First-principles data

Compound	Space group	Functional	Result
Mg6Cu7	R-3m	r²SCAN	states at the Fermi level per eV per atom of its element (Cu 3d) 0.086
SnV5(PO4)6	P1	r²SCAN+U	states at the Fermi level per eV per atom of its element (Sn 5s) 0.001; states at the Fermi level per eV per atom of its element (Sn 5p) 0.006; states at the Fermi level per eV per atom of its element (V 3d) 1.40; states at the Fermi level per eV per atom of its element (P 3p) 0.008; states at the Fermi level per eV per atom of its element (O 2p) 0.043
Sc$_3$Pd$_2$Ge$_4$	C2/m	r²SCAN	states at the Fermi level per eV per atom of its element (Sc 3d) 0.50; states at the Fermi level per eV per atom of its element (Pd 4d) 0.19; states at the Fermi level per eV per atom of its element (Ge 4s) 0.020; states at the Fermi level per eV per atom of its element (Ge 4p) 0.21
Fe$_3$Pd$_{12}$Zn	P4/mmm	r²SCAN	states at the Fermi level per eV per atom of its element (Fe 3d) 0.36; states at the Fermi level per eV per atom of its element (Pd 4d) 0.61; states at the Fermi level per eV per atom of its element (Zn 3d) 0.011
CuIn$_5$	P4/mmm	r²SCAN	states at the Fermi level per eV per atom of its element (Cu 3d) 0.084; states at the Fermi level per eV per atom of its element (In 5s) 0.13; states at the Fermi level per eV per atom of its element (In 5p) 0.31
CeMg$_2$Ag$_4$	I4/mmm	r²SCAN	states at the Fermi level per eV per atom of its element (Ce 5d) 1.33; states at the Fermi level per eV per atom of its element (Ce 4f) 0.51; states at the Fermi level per eV per atom of its element (Ag 4d) 0.038
SrLa5	P4/mmm	r²SCAN	states at the Fermi level per eV per atom of its element (Sr 4d) 0.52; states at the Fermi level per eV per atom of its element (La 5d) 0.66; states at the Fermi level per eV per atom of its element (La 4f) 0.076
La$_2$MgRh$_4$Ga$_3$	P$\bar{4}$m2	r²SCAN	states at the Fermi level per eV per atom of its element (La 5d) 0.54; states at the Fermi level per eV per atom of its element (La 4f) 0.060; states at the Fermi level per eV per atom of its element (Rh 4d) 0.31; states at the Fermi level per eV per atom of its element (Ga 4s) 0.055; states at the Fermi level per eV per atom of its element (Ga 4p) 0.39
Mg$_2$Zn$_7$	R$\bar{3}$m	r²SCAN	states at the Fermi level per eV per atom of its element (Zn 3d) 0.006
Ba$_9$In$_3$N$_2$	P6$_3$/mmc	r²SCAN	states at the Fermi level per eV per atom of its element (Ba 5d) 0.44; states at the Fermi level per eV per atom of its element (In 5s) 0.013; states at the Fermi level per eV per atom of its element (In 5p) 1.31; states at the Fermi level per eV per atom of its element (N 2p) 0.11
Ti$_7$NiC$_5$	Cmcm	r²SCAN	states at the Fermi level per eV per atom of its element (Ti 3d) 0.38; states at the Fermi level per eV per atom of its element (Ni 3d) 0.33; states at the Fermi level per eV per atom of its element (C 2p) 0.064
Sr$_2$Ga$_7$Si	P$\bar{4}$m2	r²SCAN	states at the Fermi level per eV per atom of its element (Sr 4d) 0.12; states at the Fermi level per eV per atom of its element (Ga 4s) 0.040; states at the Fermi level per eV per atom of its element (Ga 4p) 0.16; states at the Fermi level per eV per atom of its element (Si 3p) 0.20
CuZn2SnSe4	I-42m	r²SCAN+rVV10	states at the Fermi level per eV per atom of its element (Cu 3d) 0.20; states at the Fermi level per eV per atom of its element (Zn 3d) 0.008; states at the Fermi level per eV per atom of its element (Sn 5s) 0.72; states at the Fermi level per eV per atom of its element (Sn 5p) 0.049; states at the Fermi level per eV per atom of its element (Se 4p) 0.45
BaCu$_2$GaGe	P4/nmm	r²SCAN	states at the Fermi level per eV per atom of its element (Ba 5d) 0.61; states at the Fermi level per eV per atom of its element (Cu 3d) 0.15; states at the Fermi level per eV per atom of its element (Ga 4s) 0.056; states at the Fermi level per eV per atom of its element (Ga 4p) 0.67; states at the Fermi level per eV per atom of its element (Ge 4s) 0.033; states at the Fermi level per eV per atom of its element (Ge 4p) 0.74
Ag$_5$Ge$_2$O$_6$	P$\bar{3}$1m	r²SCAN	states at the Fermi level per eV per atom of its element (Ag 4d) 0.060; states at the Fermi level per eV per atom of its element (Ge 4s) 0.007; states at the Fermi level per eV per atom of its element (Ge 4p) 0.001; states at the Fermi level per eV per atom of its element (O 2p) 0.11
Cu$_3$Ga$_4$Se$_8$	P$\bar{4}$	r²SCAN	states at the Fermi level per eV per atom of its element (Cu 3d) 0.83; states at the Fermi level per eV per atom of its element (Ga 4s) 0.006; states at the Fermi level per eV per atom of its element (Ga 4p) 0.033; states at the Fermi level per eV per atom of its element (Se 4p) 0.51